With MACE-MPA-0 (machine-learned potential), we obtain for Ru4GeSn (P-6m2, no. 187) (remark: without LO-TO splitting) a highest Γ-point phonon frequency of 259 1/cm. With GFN1-xTB (tight binding), we obtain for SnGeSi14 (P-42m, no. 111) (remark: without LO-TO splitting) a highest Γ-point phonon frequency of 461 1/cm.